* NiPt₃Si₄(102̄) surface (P2₁/m), ISPIN = 1: r²SCAN surface energy γ 1.52 J/m²
* Pt₃B(101̄1) surface (P6₃22): RPBE surface energy γ 1.24 J/m²
* KLaTh₂Te₄(0001) surface (R3̄m): r²SCAN surface energy γ 0.39 J/m²
* BiNiO(AsO₄) (P1̄), (001) surface: r²SCAN surface energy γ 0.70 J/m²
* BaPd₂Sn(0001) surface (P6₃/mmc): r²SCAN surface energy γ 0.77 J/m²
* Cu₆Zn₇Al₄Se₁₆(110) surface (I4̄3m): r²SCAN (remark: may be polar) surface energy γ 0.49 J/m²
* Zr2AuN (Cmcm), (130) surface: r²SCAN surface energy γ 1.89 J/m²
* Mg₃CdTe₄(210) surface (P4̄3m): r2SCAN+rVV10 surface energy γ 0.53 J/m²
* Cu₄CdZnGe₂O₈(121̄) surface (P2): r²SCAN surface energy γ 0.77 J/m²
* AgAu₂In₃O₆(911̄) surface (C2/m): r2SCAN+rVV10 surface energy γ 1.19 J/m²
* Ba₂Cu₃Ag₁₄(112̄0) surface (R3̄m): r²SCAN surface energy γ 0.87 J/m²
* MgCuAs(100) surface (F4̄3m): r²SCAN surface energy γ 0.87 J/m²
* AgCu₂TaTe₄(102) surface (P4̄2m): r2SCAN+rVV10 surface energy γ 0.64 J/m²
* LiSr₇Ir₁₆O₄₈(0001) surface (P31m): r²SCAN (remark: may be polar) surface energy γ 0.75 J/m²
* Sc₃CrO₆(0001) surface (R3̄): r²SCAN surface energy γ 1.60 J/m²
* Hf₃V₂Si₃(112̄2) surface (P6₃/mcm): r²SCAN surface energy γ 2.31 J/m²
* Zr₂VCo₂IrGeBi₂(100) surface (Imm2), ISPIN = 1: r²SCAN surface energy γ 1.32 J/m²
* RhBi(001) surface (P4/nmm): optB86b-vdW surface energy γ 0.23 J/m²
* SmPd₂Al₃(101̄0) surface (P6/mmm): r²SCAN surface energy γ 1.46 J/m²
* Ta₃NbSi₂(131) surface (Cmmm): GGA-PBEsol surface energy γ 2.76 J/m²
* Li₂Ca₁₁Mg₂₁Ga₂O₃₆(101̄1) surface (P3m1): r²SCAN surface energy γ 1.80 J/m²
* Pd₂TaGa(311) surface (Fm3̄m): r²SCAN (remark: perhaps lowered by a distortion) surface energy γ 1.72 J/m²
* HfZr₃N(211) surface (Pmn2₁): r²SCAN surface energy γ 1.91 J/m²
* Li₁₃GaNb₁₄O₂₈(011̄2) surface (P3̄): r²SCAN surface energy γ 1.67 J/m²